free-standing ZrO2 slab (parent phase: polar orthorhombic Pca21, orientation: (001), cation layers: 2), 2 × (2 F in place of one O) on each side of the 27 Å² cell, polar c-axis, sides named by the as-cut polarization direction by one-shot HSE06 on r²SCAN+rVV10 orbitals and geometries (remark: not checked against measurements; the film left that phase as it relaxed, and what it became depends on the search) -> surface excess energy per unit area, averaged over the top and bottom surfaces and referenced to the crystal and free HF and H2O at 0 K -1.454 J m-2, relative energy (references: monoclinic P21/c bulk, free HF and free H2O, 0 K) -1148.8 meV per cation